Simulation summary

Zr5Pb3Te (P63/mcm), r2SCAN structure / r²SCAN+SOC + Boltzmann transport with a constant mean free path (remark: the same calculation in r2SCAN missed its lab check) / apparent carrier density from the size of the mean Hall coefficient at 295 K 0.679 ×10²² cm⁻³ / Hall mobility at 295 K per nm of mean free path 1.93 cm²/(V s)
HfIrSn (P-62m), r2SCAN structure / LAK + Boltzmann transport with a constant mean free path (remark: the same calculation in r2SCAN missed its lab check; so anisotropic that a polycrystal's value can lie far from the mean; numerically unsure, as it hardly conducts in one direction) / apparent carrier density from the size of the mean Hall coefficient at 295 K 0.153 ×10²² cm⁻³
Be3Nb (No. 166), r2SCAN structure / LAK + Boltzmann transport with a constant mean free path (remark: the same calculation in r2SCAN missed its lab check) / apparent carrier density from the size of the mean Hall coefficient at 295 K 1.83 ×10²² cm⁻³ / Hall mobility at 295 K per nm of mean free path 1.75 cm²/(V s)
NbNiSi (No. 62), r2SCAN structure, axes b < a < c / LAK + Boltzmann transport with a constant mean free path (remark: the same calculation in r2SCAN missed its lab check) / apparent carrier density from the size of the mean Hall coefficient at 295 K 3.40 ×10²² cm⁻³ / Hall mobility at 295 K per nm of mean free path 1.01 cm²/(V s)